With HSE06 on r2SCAN geometries, we obtain for an O atom (bonded to 2 Ga; 3.35 Å from the defect) at an O vacancy holding one H (charge +1; as H on metal; the missing O was bonded to 3 Ga and 1 Zn; nearest metals Ga at 2.1 Å, Zn at 2.2 Å, Ga at 2.4 Å, Ga at 2.5 Å and Ga at 3.1 Å) in amorphous InGaZnO4 of low density (5.53 g/cm³) (remark: such values missed their lab check; a learned potential made the glass; the structure isn't a minimum in HSE06) a NQCC C_Q for ¹⁷O of 5.25 MHz.

Calculations on the gas-phase dissociation SiMe3(OH) → SiMe3 + OH with ωB97M-V//ωB97X-D3(BJ) (remark: not checked against measurements) yield a bond strength (BDE, 0 K) of 5.65 eV.

With DFT (LDA), we obtain for hexagonal 4H-PrScO3 (stress-free) (remark: not checked against measurements; the 4H hexagonal cell's phonons weren't tested) a total energy referenced to the perovskite polymorph of 669.8 meV per formula unit.

With r2SCAN+rVV10, we obtain for calcium- and titanium-codoped wurtzite AlN, with 8.33% and 8.33% of cation sites occupied, respectively ((0001) film at -3% biaxial strain, one quasi-random Al40Ca4Ti4N48 cell, single domain) (remark: not checked against measurements) an e33 of 1.04 C/m2, an e31 of -0.67 C/m2, an e15 of -0.55 C/m2 and a piezoelectric modulus e31,f of a laterally clamped film of -1.02 C/m2.

Calculations on perovskite-type SrTiO3 with 1 Zn on the Ti sublattice and 1 vacancy on the O sublattice per 4 formula units (lowest arrangement found, stress-free, space group Cm, pseudocubic axes a ≤ b ≤ c, single domain at 0 K and fixed strain) with DFT (LDA) (remark: the same calculation in r2SCAN+rVV10 missed its lab check; the cell is polar, so this may be a frozen ferroelectric's response; omits the quantum motion that keeps real SrTiO3 non-polar) yield a directionally averaged static relative permittivity ε_r of 72.3, an ε_s along a of 46.5, a static dielectric constant along b of 83.8 and an ε_c(0) of 86.7.

With PW6B95-D3(BJ)//ωB97X-D3(BJ), we obtain for the complex of Rh(CH2CHCH2)2I with Al(CH2CHCH2)I2 formed when Rh(CH2CHCH2)3 and AlI3 exchange ligands in the gas phase (singlet) (remark: not checked against measurements) a ΔH(298 K) relative to separated reactants of -115.8 kJ/mol.

With DFT-r2SCAN, we obtain for the Σ5 (790)/(11 -3 0)[001] asymmetric tilt grain boundary in bcc Ta (remark: this method missed its lab check) a grain boundary formation energy of 1.582 J/m2 and a grain boundary expansion (excess volume per unit area) of 0.21 Å.

Calculations on tin on the silicon site (Sn_Si) in beta-Si3N4 (neutral, 1e20 defects/cm³) with r2SCAN + T-matrix and Boltzmann transport (remark: this method missed its lab check; this method makes the pure crystal's conductivity far too high) yield an average inverse relaxation time for phonon-defect scattering at 2 THz (force-constant change ΔK only) of 0.43 ns⁻¹, an average inverse relaxation time for phonon-defect scattering at 3 THz (force-constant change ΔK only) of 6.0 ns⁻¹, an average inverse relaxation time for phonon-defect scattering at 4 THz (force-constant change ΔK only) of 10 ns⁻¹, an average inverse relaxation time for phonon-defect scattering at 6 THz (force-constant change ΔK only) of 85 ns⁻¹, an average inverse relaxation time for phonon-defect scattering at 8 THz (force-constant change ΔK only) of 130 ns⁻¹ and an average inverse relaxation time for phonon-defect scattering at 12 THz (force-constant change ΔK only) of 97 ns⁻¹.

With LAK on r2SCAN geometries, we obtain for an In atom (bonded to 6 O at 2.10 to 2.28 Å) in a-InGaZnO (In:Ga:Zn = 1:1:2) (defect-free, quenched sample 3) (remark: such values missed their lab check, which had only other elements; a learned potential made the glass) an indium-115 quadrupolar coupling C_Q of -127 MHz.

Calculations on a shorted capacitor of wurtzite AlN (0001) between MoSi2(110) electrodes (8 cation planes thick, tetragonal MoSi2 strained to fit the film, abrupt single-domain model) with RPBE on r2SCAN+rVV10 geometries (remark: the same calculation in HSE06 missed its lab check; an electrode reconstructed) yield an n-type Schottky barrier with polarisation pointing away from the interface of 2.40 eV, a conduction-band offset from the electrode Fermi level (P toward the interface) of 2.35 eV, a hole Schottky barrier height with polarization pointing away from the interface of 1.93 eV and a hole Schottky barrier height with polarization pointing toward the interface of 1.98 eV.

With optB88-vdW//rev-vdW-DF2, we obtain for Ni/Si-terminated NiSi(111) with adsorbed SiF3N(CH3)2 (remark: the same calculation in rev-vdW-DF2 missed its lab check on binding energies) a harmonic free energy of adsorption at 10 Pa and 200 °C of 0.69 eV, a harmonic free energy of adsorption at 10 Pa and 300 °C of 0.97 eV and a harmonic free energy of adsorption at 10 Pa and 400 °C of 1.24 eV.

With r2SCAN+rVV10, we obtain for an F atom (bonded to S, and to Ru of the surface; one of 2 alike) of intact adsorbed SF4 on clean Ru(0001) surface (coverage 0.99 per nm²) (remark: at best metastable, as a reacted form is lower) a fluorine–sulfur bond length of 1.85 Å, a length of the F-Ru bond to the substrate of 2.18 Å and a height relative to the topmost heavy atom of the surface before adsorption of 2.1 Å.